TiAu4 in I4/m, (110) surface, 13.6 Å film | LDA | work function 5.41 eV
half-Heusler BiCuMg in F-43m, cubic, V(Mg)⁰ defect, 24-atom supercell, referenced to the pure elements | PET-OMat-S (machine-learned potential) | formation energy 0.92 eV